{"compound": "Mo6Ag", "space_group": "Fmmm", "system": "(100) surface plane, d_slab = 7.8 Å", "method": "EAM (force field)", "E_surf [J m-2]": 2.22}
{"compound": "Sc4InGaN2", "space_group": "P-6m2", "system": "(11-20) surface plane, d_slab = 8.0 Å", "method": "BEEF-vdW", "electron work function [eV]": 3.18}